Calculated properties

Crystal & Symmetry & System & Method & Result \\
\hline
zircon (ZrSiO4) & - & La substituting for Zr adjacent to interstitial H & HSE06 & binding energy (positive if they attract) (Fermi level at the valence band's top) 0.12 eV; binding energy (positive if they attract) (Fermi level at mid-gap) 0.48 eV; binding energy (positive if they attract) (Fermi level at the host's own trapped electron's level) -0.04 eV; binding energy (positive if they attract) (between neutral defects) 5.81 eV \\
calcium pyroborate & No. 14 & (10-4) surface plane, O termination above 2 O & r2SCAN & outer atoms move out from slab middle (O) -0.08 Å \\
trinickel phosphide & No. 63 & (112) surface plane, NiP termination above 2 Ni & r2SCAN & surface energy 1.8 J/m² \\
V0.25Hf0.75B2 & No. 191 & configurationally random alloy & r2SCAN & mixing energy 54.8 meV/atom; interaction parameter 0.877 eV per shared site; density 9.89 g/cm³; volume above Vegard's law 1.0 % \\
MgHfO3 & R3c & (11-20) surface, ending in O over 2 O & r2SCAN & outer atoms move out from slab middle (O) -0.09 Å \\
zinc telluride & No. 216 & Te-on-Zn antisite & HSE06 & transition level above valence band (+2/+1) 0.15 eV; transition level below conduction band (+2/+1) 2.17 eV; transition level above valence band (+1/0) 0.62 eV; transition level below conduction band (+1/0) 1.70 eV; transition level above valence band (0/-1) 1.33 eV; transition level below conduction band (0/-1) 0.99 eV \\
Y2Mn2B2C & No. 12 & (001) surface plane, Y termination above B & r2SCAN & moment within spheres of topmost atoms (Mn) 1.71 μB \\
Hf3AlN & No. 63 & (010) surface plane, half a layer of Al termination above 2 Hf & r2SCAN & tensile surface stress averaged over directions 3.0 N/m \\
LiSr2ReN4 & No. 11 & (10-2) surface plane, SrN (out of Sr2N) termination above Sr (out of Sr2N) and N, from the bulk band edges & HSE06 & ionization potential 3.4 eV \\
La2BiCuS5 & No. 62 & (101) surface plane, LaS termination above Bi, from the bulk band edges & HSE06 & electron affinity 3.8 eV \\
zinc bromide & No. 142 & Al substituting for Zn, under the most favorable growth conditions for the defect & r2SCAN+rVV10 with HSE06 band edges & formation energy with Fermi level in mid gap 0.05 eV \\
molybdenum phosphide & No. 187 & Mo_P–P_Mo double antisite, charge: 0 & r2SCAN & energy to exchange two nearby atoms 5.81 eV \\